Crystal, Space group, System, Theory, Remark, Largest spin moment on one atom [μB]
MnSr2F6, Cmce, -, PBEsol, -, 4.446
Fe2AsTe, P63/mmc, -, HSE06, -, 2.523
AlNiPt2Co2, C2/m, ↑↑ spin arrangement, LDA, -, 1.360
C10H24Cu2N4O8, P-1, pressurized to 0.5 GPa, HSE06+D3(BJ), not the ground state, 0.720